Crystal  Case  Method  Remark  Highest filled level relative to the wurtzite film's (aligned at the anions) [eV]  Lowest empty level relative to the wurtzite film's (aligned at the anions) [eV]
layered hexagonal GaN alloyed with Sc (8.33% of the cation sublattice), flat layers imposed  wz (0001) in-plane lattice, ε∥ = -3%, 1 SQS, Ga44Sc4N48  HSE06 on r²SCAN+rVV10 geometries  not checked against measurements  -0.10  -0.68
layered hexagonal Al0.75Sc0.25N alloyed with La (16.7% of the cation sublattice), flat layers imposed  wz (0001) in-plane lattice, ε∥ = +3%, 1 SQS, Al28Sc12La8N48  HSE06 on r²SCAN+rVV10 geometries  not checked against measurements  0.51  -0.36
layered hexagonal Al0.75Sc0.25N alloyed with B (8.33% of the cation sublattice), flat layers imposed  wz (0001) in-plane lattice, ε∥ = 0%, 1 SQS, Al32Sc12B4N48  HSE06 on r²SCAN+rVV10 geometries  not checked against measurements  0.24  -0.16
layered hexagonal AlN alloyed with Sc (27.1% of the cation sublattice), flat layers imposed  wz (0001) in-plane lattice, ε∥ = +1%, 1 SQS, Al35Sc13N48  HSE06 on r²SCAN+rVV10 geometries  not checked against measurements  1.35  -0.44